Calculated properties

Crystal & Symmetry & Case & Functional & Result \\
\hline
cesium silver selenide (CsAgSe) & #63 & (130) slab & r2SCAN+rVV10 & surface energy σ 0.4 J m-2 \\
tantalum tungsten boride (TaW$_{2}$B) & #63 & - & DFT-r2SCAN & formation energy -0.3 eV/atom \\
magnesium cadmium zinc oxide (MgCd$_{2}$ZnO$_{4}$) & #74 & - & r2SCAN's bands fitted to HSE06's (with spin-orbit coupling) & bandgap of the input band structure (HSE06 with SOC) 1.92 eV \\
silver zinc gallium telluride (AgZn$_{2}$GaTe$_{4}$) & #121 & - & DFT-r2SCAN & modulus of rigidity (G) 21 GPa; tensile modulus 56 GPa \\
Al2BiP & I-42d & - & DFT-r2SCAN & formation energy -0.3 eV/atom \\
Ag2 Ni1 O5 Te1 & #12 & - & r2SCAN+U & density 6.41 g/cm³; energy relative to competing phases 19 meV/atom \\
V-Pd compound VPd$_{3}$ & #194 & - & DFT-r2SCAN & computed band-gap energy 0.0 eV \\
Ge1 O1 Ra3 & #194 & - & r2SCAN+rVV10 & computed minimum direct energy gap 0.49 eV \\
magnesium platinum oxide (MgPtO$_{3}$) & #148 & - & DFT-r2SCAN & ε$_{∞}$ (r2SCAN) 5.33 \\
Be1 Ga1 N1 S1 & #156 & - & DFT-r2SCAN & bulk modulus B 139 GPa \\
WN2H2 & P-3m1 & - & DFT-r2SCAN & photon-energy span of the optically clear window above the lowest-lying plasmon mode 0.00 eV; spectral width of the hyperbolic region 0.49 eV; CIELAB chroma 7; lightness in CIE L*a*b* colour space 75; a* value 3; b* component in CIE L*a*b* color space 6 \\
S1 Se2 Y1 & #63 & start: r²SCAN & G0W0@r2SCAN & G0W0 electron lifetime at 2 eV 9.8 fs; electron inelastic mean free path λ at 2 eV in the G0W0 approximation 12.0 nm; G0W0 hole lifetime at 2 eV 15.0 fs; hole IMFP at 2 eV (G0W0) 6.1 nm; electron inelastic mean free path λ at 5 eV in the G0W0 approximation 3.4 nm \\
Ga1 Ge1 N1 O2 & #12 & temperature: 300, bands: hse06, carriers: electrons, doping: 19 & r2SCAN's bands fitted to HSE06's (with spin-orbit coupling) & bandgap of the input band structure (HSE06 with SOC) 3.73 eV \\
NaSc₃S₄ & R3̄m & - & DFT-PBEsol & mean atomic volume 18 Å3/atom \\
ordered Mg$_{0.75}$Cd$_{0.25}$Se & #215 & temperature: 300 & DFT-HSE06 & lattice thermal cond. κ$_{latt}$ ∥ c (T = 300 K, HSE06, Boltzmann eq.) 9.60 W m-1 K-1 \\
Na7Cr4O8 & P-3m1 & - & DFT-r2SCAN & density 3.42 g/cm³; energy relative to competing phases 62 meV/atom; atomization energy per atom 4.19 eV/atom; electronic density of states at the Fermi level N(E$_{F}$) 0.05 per eV per atom \\